First-principles data

* a-SiO2 with 4.1 surface OH sites per nm², etch step (*O)SiF3 + COF2(g) → *OCOF + SiF4(g) (COF2 breaking the last Si-O back bond; once the site has reacted with 2 HF), surface Si with pre-reaction bonds to F of 1.56, 1.57 and 1.57 Å and to O of 1.60 Å, of which the 1.60 Å one breaks, lateral cell area 1.45 nm²: r²SCAN+rVV10 (remark: one patch of a glass that a learned potential made; one site of one small amorphous model; the surface is metastable, as it has a lower form) energy of the highest occupied state of the initial slab, referenced to vacuum -8.19 eV, position of the slab's lowest empty level prior to reaction, with the vacuum level set to zero -1.76 eV, transition-state shift in the cell's outward dipole moment, referenced to the surface before the step -0.15 e Å
* (0001) surface of β-Si3N4 terminated by NH2 (6.0 nm⁻²) and NH (6.0 nm⁻²), etch step (*N)2(*NH)SiF + H2O(g) → (*N)2SiF(OH)···*NH2 (H2O adding across the Si-N back bond (to *NH); biaxially strained by +4%), 1.62 nm² surface cell: r²SCAN+rVV10 energy of the highest occupied state of the initial slab, referenced to vacuum -4.52 eV, position of the slab's lowest empty level prior to reaction, with the vacuum level set to zero -0.54 eV, transition-state shift in the cell's outward dipole moment, referenced to the surface before the step -0.06 e Å
* amorphous Al2O3 film surface with an areal OH density of 7.2/nm², full inhibitor layer of pivalic acid (bound by tBuCOOH + OH* → C5H9O2* + H2O), inhibitor coverage 3.6 nm⁻² (molecules), 1.11 nm² cell: r²SCAN+rVV10 (remark: one patch of a glass that a learned potential made; the slab has a lower form) highest occupied level of the slab relative to vacuum -6.00 eV, lowest unoccupied eigenvalue of the slab, aligned to the vacuum level -1.34 eV
* H/Si(100)-(2×1) with one H at each end of every dimer, reaction Si-H* + Si2H6 → Si-SiH3* + SiH4 (ligand exchange on a hydrogen-ended surface), 1.18 nm² supercell: r²SCAN+rVV10 (remark: its k-points omit Γ, so the gap may be too wide) energy of the slab's highest occupied state with respect to vacuum prior to reaction -5.25 eV, slab ε_LUMO referenced to the vacuum level (before reaction) -3.56 eV, highest occupied level of the slab relative to the vacuum level after the reaction and removal of any gaseous product -5.27 eV
* (-111) surface of hydroxylated monoclinic ZrO2, 4.5 bridging OH groups per nm², following adsorption of 0.8 HF per nm², 1.33 nm² surface cell: HSE06//r²SCAN+rVV10 (remark: a rebuilt layer, which a real surface needn't reach) valence band maximum of the slab relative to vacuum -7.30 eV, slab E_C relative to the vacuum level -1.82 eV
* a-TiO2(101) (a = anatase), initially bare, with 3.4 O per nm² each replaced by 2 Cl, 1.16 nm² surface cell: HSE06//r²SCAN+rVV10 valence band maximum of the slab relative to vacuum -8.99 eV, slab E_C relative to the vacuum level -5.85 eV